Computed values

r2SCAN+rVV10 with HSE06 band edges run on cubic BaS(100)/cubic CdS(110) heterojunction finished: VBM of BaS relative to CdS = -0.20 eV, CBM of BaS relative to CdS = 0.76 eV
r2SCAN+rVV10 with dielectric-dependent hybrid r2SCAN band edges run on tetragonal InGaAs2(001) [zincblende (100)]/tetragonal CdSnAs2(100) heterojunction, lattice match 4 (remark: not checked against measurements) finished: VBM of InGaAs2 relative to CdSnAs2 = -0.03 eV, CBM of InGaAs2 relative to CdSnAs2 = 0.37 eV
r2SCAN+rVV10 with HSE06 band edges run on P-421m BaSe3(101) on C2/c Bi2Se3O10(100) finished: VBM of BaSe3 relative to Bi2Se3O10 = 3.85 eV
r2SCAN+rVV10 with HSE06 band edges run on trigonal SrSb2O6(10-12)/monoclinic YTaO4(001) heterojunction finished: VBM of SrSb2O6 relative to YTaO4 = -0.94 eV, CBM of SrSb2O6 relative to YTaO4 = -1.71 eV